- gaseous H2, name: hydrogen: binary-encounter-Bethe (BEB) theory on G0W0 levels//ωB97X-D3(BJ) (remark: not checked against measurements) total electron ionization cross section at 20 eV 0.204 Å², total electron ionization cross section at 30 eV 0.601 Å², total electron ionization cross section at 50 eV 0.889 Å², total electron ionization cross section at 70 eV 0.937 Å², total electron ionization cross section at 100 eV 0.897 Å², total electron ionization cross section at 200 eV 0.686 Å²